First-principles data

When oxygen interstitial (O_i) in low-density amorphous InGaZnO4, density 5.24 g/cc (at a site where it rests at charge 0 as a peroxide ion, with O bonded to Ga at 1.87 Å, Zn at 2.11 Å, and O bonded to Ga at 1.91 Å, In at 2.54 Å) is calculated with HSE (remark: a learned potential made the glass; not checked against measurements, and a related check on crystals missed; the RPA puts such levels lower in energy; one site in one model), the transition level below conduction band (0/-2) is 1.18 eV.